{"compound": "S₃Br₂", "space_group": "P2/c, monoclinic", "method": "r²SCAN+rVV10", "net magnetization [Bohr magnetons per atom]": 0.00}
{"compound": "TlInBr₂", "space_group": "Pmma, orthorhombic", "method": "optB86b-vdW", "net magnetization [Bohr magnetons per atom]": 0.00}